According to r²SCAN+rVV10, a (001)-oriented surface of monoclinic copper niobium fluoride (CuNbF8) (P2_1, #4) has an E_vac − E_CBM (semilocal DFT) of 8.36 eV and a semilocal IP of 10.32 eV.
At the r²SCAN+rVV10 level, a (001)-oriented triclinic K4Ba8SbAs3O4 surface (P1, #1) shows an E_vac − E_CBM (semilocal DFT) of 0.52 eV and a semilocal IP of 2.06 eV.
According to r2SCAN, a (010)-oriented surface of monoclinic strontium lanthanum tantalum oxide (Sr2LaTaO6) (Pc, #7) has an E_vac − E_CBM (semilocal DFT) of 1.14 eV and a semilocal IP of 5.74 eV.
According to r²SCAN+rVV10, a (10-14)-oriented hexagonal TlGa2(BO3)3 surface (P-62c, #190) has an E_vac − E_CBM (semilocal DFT) of 5.39 eV and a semilocal IP of 7.95 eV.